Simulation summary

ZrTe<sub>3</sub>(001) on top of Ca<sub>2</sub>V<sub>2</sub>O<sub>7</sub>(001) was studied in r²SCAN+rVV10 (remark: this method failed a lab check: work of separation), where its work of separation equals 0.34 J/m².

Ir(111) on LaOCl(001) (matlockite structure) was studied in r²SCAN+rVV10 (remark: this method failed a lab check: a work of adhesion's change between two substrates), where its work of separation equals 0.60 J/m², its work of adhesion (at most twice the metal's surface energy) equals 0.60 J/m² and its contact angle equals 142 degrees.

Within r²SCAN+rVV10, Pd(100) on top of LaLuO<sub>3</sub>(100) (remark: this method failed a lab check: work of separation) is found to have a work of separation of 1.69 J/m².

VP(10-10) on top of Ta<sub>2</sub>C(10-10) was studied in r²SCAN+rVV10, where its work of separation equals 4.31 J/m², its shortest distance across equals 2.27 Å and its contact potential equals 0.54 eV.

LiNbO<sub>3</sub>(11-20) on top of Ba<sub>2</sub>ZrS<sub>4</sub>(101) was studied in r²SCAN+rVV10, where its work of separation equals 1.06 J/m², its shortest distance across equals 2.03 Å and its interface dipole equals 1.11 eV.

P21/c La2SiO5(010) on P21/c HfO2(11-1) was studied in r²SCAN+rVV10, where its work of separation equals 1.13 J/m², its shortest distance across equals 1.96 Å and its interface dipole equals -1.29 eV.

Within r²SCAN+rVV10, ScPt(110) on top of Hf<sub>2</sub>Si(211) is found to have a work of separation of 3.13 J/m², a shortest distance across of 2.44 Å and a contact potential of -0.52 eV.

NiSi(001) on top of BaAgSb(10-10) was studied in r²SCAN+rVV10 (remark: this method failed a lab check: work of separation), where its work of separation equals 1.22 J/m².

Gd<sub>3</sub>NbO<sub>7</sub>(010) on top of ZnAs(100) was studied in r²SCAN+rVV10, where its work of separation equals 1.08 J/m², its shortest distance across equals 2.02 Å and its interface dipole equals -0.69 eV.

Within r²SCAN+rVV10, InSb(110) on top of BAs(110) is found to have a work of separation of 0.98 J/m², a shortest distance across of 2.34 Å and an interface dipole of -0.67 eV.

Within r²SCAN+rVV10, InGaAs<sub>2</sub>(100) [zincblende (110)] on top of SnSe(100) [Pnma] is found to have a work of separation of 0.40 J/m², a shortest distance across of 2.72 Å and an interface dipole of 0.60 eV.

Tl(0001) on CaMoO4(001) (scheelite structure) was studied in r²SCAN+rVV10 (remark: this method failed a lab check: a work of adhesion's change between two substrates), where its work of separation equals 0.33 J/m², its work of adhesion (at most twice the metal's surface energy) equals 0.33 J/m² and its contact angle equals 107 degrees.

CoGa(110) on top of TiSb<sub>2</sub>(101) was studied in r²SCAN+rVV10, where its work of separation equals 1.95 J/m², its shortest distance across equals 2.46 Å and its contact potential equals 0.69 eV.

IrO<sub>2</sub>(101) on top of AlInN<sub>2</sub>(110) [wurtzite (10-10)] was studied in r²SCAN+rVV10 (remark: this method failed a lab check: work of separation), where its work of separation equals 1.63 J/m².

Within r²SCAN+rVV10, P63/mcm Sc5Si3(10-10) on Immm Ti3B4(001) is found to have a work of separation of 2.79 J/m², a shortest distance across of 2.21 Å and a contact potential of -0.50 eV.

Within r²SCAN+rVV10, IrF<sub>3</sub>(11-20) on top of TiO<sub>2</sub>(100) [P4<sub>2</sub>/mnm] is found to have a work of separation of 2.66 J/m², a shortest distance across of 1.98 Å and an interface dipole of 1.03 eV.